DFT results

Q: What does r²SCAN give for KPb(CO₃)₂ (C2/c, no. 15)?
A: The daylight through a 10 nm film is 87 %, the width of hyperbolic range is 0.64 eV and the mean interband ε2 from 800 to 2500 nm is 1.5.

Q: What does r²SCAN give for Ca₂TiTaN₄ (P2/m, no. 10)?
A: The daylight through a 10 nm film is 65 %, the width of hyperbolic range is 0.00 eV and the mean interband ε2 from 800 to 2500 nm is 0.42.

Task: estimate the r²SCAN+rVV10 result for In₃Se₂S₂ (C2/m, no. 12).
Answer: daylight through a 10 nm film 80 %, width of hyperbolic range 0.67 eV and mean interband ε2 from 800 to 2500 nm 5.1

Task: estimate the r²SCAN result for YSc₃S₄ (Cmmm, no. 65).
Answer: daylight through a 10 nm film 78 %, width of hyperbolic range 0.00 eV and mean interband ε2 from 800 to 2500 nm 2.7

Q: What does r²SCAN give for Sr₂AgO₂F₂ (I4/mmm, no. 139)?
A: The daylight through a 10 nm film is 97 %, the width of hyperbolic range is 1.78 eV and the mean interband ε2 from 800 to 2500 nm is 0.02.

Q: What does r²SCAN give for Ca₃AgZn (P2₁/m, no. 11)?
A: The daylight through a 10 nm film is 52 %, the width of hyperbolic range is 0.00 eV and the mean interband ε2 from 800 to 2500 nm is 36.

Task: estimate the r²SCAN+rVV10 result for Ca₂N (dicalcium nitride) (P-3m1, no. 164).
Answer: daylight through a 10 nm film 70 %, width of hyperbolic range 1.05 eV and mean interband ε2 from 800 to 2500 nm 0.00

Q: What does r²SCAN give for RbAg₂(CO₃)₂ (P-1, no. 2)?
A: The daylight through a 10 nm film is 93 %, the width of hyperbolic range is 0.64 eV and the mean interband ε2 from 800 to 2500 nm is 2.7.

Q: What does r²SCAN give for Ca3Zn4P2 (P-62m)?
A: The daylight through a 10 nm film is 23 %, the width of hyperbolic range is 0.45 eV and the mean interband ε2 from 800 to 2500 nm is 6.6.

Q: What does r²SCAN give for KRhPaS₃ (Cmcm, no. 63)?
A: The daylight through a 10 nm film is 57 %, the width of hyperbolic range is 0.25 eV and the mean interband ε2 from 800 to 2500 nm is 5.7.

Q: What does r²SCAN give for Sr₂Mg₄AgAu₃ (P-4m2, no. 115)?
A: The daylight through a 10 nm film is 37 %, the width of hyperbolic range is 0.00 eV and the mean interband ε2 from 800 to 2500 nm is 43.

Task: estimate the r²SCAN+rVV10 result for InSnSe2 (I4mm).
Answer: daylight through a 10 nm film 29 %, width of hyperbolic range 0.20 eV and mean interband ε2 from 800 to 2500 nm 7.9